Computed values

zinc indium selenide [R3m] by r2SCAN+SOC → spin splitting ΔE_VB 0.00 meV, energy separation of the spin-split conduction bands 0.00 meV
Ca2MgN [R-3m] by r²SCAN → plasma energy ħω_p 4.64 eV, Fermi velocity v_F (rms) 8.01 ×10⁵ m/s, product of electrical resistivity ρ and carrier mean free path λ 19.6 ×10⁻¹⁶ Ω m², lowest plasma frequency ω_p 0.86 eV, maximum plasma energy ħω_p 5.65 eV, product of resistivity and electron mean free path along the most favourable axis 13.3 ×10⁻¹⁶ Ω m²
ScCuGe [P-62m] by r²SCAN → absorption cross section per particle volume (C_abs/V) for a small sphere immersed in water, 400 to 700 nm 12 μm²/μm³, absorption cross section per particle volume (C_abs/V) for a small sphere immersed in water, 700 to 1350 nm 4.3 μm²/μm³
Cs2KCo(CN)6 [P2_1/c] by r2SCAN shifted to the HSE06 gap → refractive index n (λ → ∞) 1.57, optical dielectric constant 2.47, n(589 nm) 1.59, optical birefringence (λ → ∞) 0.006, birefringence value (Δn) at λ = 589 nm 0.006, Abbe's number 53
MnRhAl2 [P4/mmm] by r²SCAN → shortest Rh–Al bond length 2.56 Å, shortest Mn–Al bond length 2.64 Å
RhIrP [F-43m] by r²SCAN (remark: metallic, and in good metals electrons carry most of the heat) → Pugh's ratio B/G 2.71, longitudinal sound velocity v_L 5.66 km/s, S-wave velocity V_S 2.81 km/s, average speed of sound 3.16 km/s, Debye characteristic temperature 389 K, minimal lattice thermal conductivity (k_min) 1.1 W/m-K
SrPdCuGa2 [P4/nmm] by r²SCAN → absorption cross section per particle volume (C_abs/V) for a small sphere immersed in water, 400 to 700 nm 29 μm²/μm³, absorption cross section per particle volume (C_abs/V) for a small sphere immersed in water, 700 to 1350 nm 3.8 μm²/μm³
La3Fe [Cmcm] by r²SCAN → plasma energy ħω_p 2.19 eV, Fermi velocity v_F (rms) 2.49 ×10⁵ m/s, product of electrical resistivity ρ and carrier mean free path λ 28.0 ×10⁻¹⁶ Ω m², lowest plasma frequency ω_p 1.64 eV, maximum plasma energy ħω_p 2.82 eV, product of resistivity and electron mean free path along the most favourable axis 17.9 ×10⁻¹⁶ Ω m²